First-principles data

With HSE06, we obtain for Ge<sub>2</sub>SiN<sub>4</sub> [P2<sub>1</sub>/m, monoclinic] a theoretical largest energy gap near the Fermi level of 4.515 eV and a theoretical highest occupied to lowest unoccupied eigenvalue gap of 4.515 eV. With PBEsol, we obtain for Ga2AlPAs2 [I-4m2] a formation energy per atom of -0.37 eV per atom. With LDA, we obtain for a neutral Ta vacancy in TiTaAl6 [Cmmm] (32-atom cell) an average outward movement of the atoms coordinating the defect site of -0.012 Å and a maximum host-atom displacement of 0.128 Å. With PBEsol, we obtain for AlGaZn(0001) surface [R-3m, rhombohedral] (thickness t = 6.9 Å) a vacuum work function of 4.23 eV. With vdW-DF2, we obtain for Ni<sub>2</sub>B(101) surface [I4/mcm, tetragonal] (thickness t = 8.0 Å) (remark: doubtful: it includes the strain energy of another functional's geometry) an E<sub>surf</sub> of 1.68 J m-2. With SevenNet-0 (machine-learned potential), we obtain for Al<sub>4</sub>GaN<sub>5</sub> [C2/m, monoclinic] (remark: without LO-TO splitting) a highest optical phonon frequency at Γ of 745 cm-1. Calculations on FeCo2Pt [Pmmm] with PBEsol yield a formation energy per atom of -0.03 eV per atom. With PBEsol, we obtain for B at the C position (next to 4 Ta and 2 V) in TaVC<sub>2</sub> [P4/mmm, tetragonal] (on 1 of 16 sublattice sites) (remark: doubtful) a ΔE<sub>sub</sub> of 0.35 eV.